First-principles data

formula  symmetry  system  method  result
NiHf2Te2 (nickel hafnium telluride)  #166  -  DFT (PBE)  heat of formation -0.4 eV/atom
Fe2VAl intermetallic  #139  -  r2SCAN meta-GGA  cell volume per atom 11 Å3/atom
Tl3NbTe4  I-43m  -  r2SCAN+rVV10  magnetic moment per atom 0.0 μB per atom
TlCoO2 (thallium cobalt oxide)  #122  -  r2SCAN+rVV10  max. atomic moment 2.52 μ_B; Js 0.00 T; absolute spin polarisation at the Fermi level 0.0 %; energy by which FM order is favored over the best competing order -294 meV per magnetic atom
ScCuZnP2 (scandium copper zinc phosphide)  #156  -  r2SCAN meta-GGA  bulk modulus 106 GPa
S2OCl6  #1  -  r2SCAN+D4  energy above the lowest-energy combination of other phases 43 meV per atom
CoVO3 (cobalt vanadium oxide)  #2  -  r2SCAN+U  calculated band gap 1.4 eV
Na2MnSnTe4 (sodium manganese tin telluride)  #5  -  r2SCAN+rVV10  bulk modulus 18 GPa
PrCuPtO4 (praseodymium copper platinum oxide)  #15  -  DFT (PBE)  cell volume per atom 13 Å3/atom
Na6Mn2Cl11 (sodium manganese chloride)  #2  -  r2SCAN+U  max. atomic moment 4.18 μ_B; Js 0.00 T; absolute spin polarisation at the Fermi level 0.0 %; energy by which FM order is favored over the best competing order -8 meV per magnetic atom
Hf2TaW2C5 (hafnium tantalum tungsten carbide)  #139  -  r2SCAN meta-GGA  magnetic moment per atom 0.0 μB per atom
WMo2C3  P-62m  -  r2SCAN meta-GGA  calculated band gap 0.0 eV
Th2FeAl4Ge2 (thorium iron aluminum germanide)  #139  -  r2SCAN meta-GGA  heat of formation -0.5 eV/atom
RbClO4  I-4  -  r2SCAN+rVV10  magnetic moment per atom 0.0 μB per atom
EuHO  P4/nmm  U: 5, valence: 3  r2SCAN+U, with Eu³⁺ and U = 5 eV  top of the occupied 4f states (r2SCAN+U) -5.2 eV; lowest-lying empty 4f level position calculated with r2SCAN + Hubbard U 0.7 eV
NaOH·H2O  #25  -  r2SCAN+rVV10  cell volume per atom 9 Å3/atom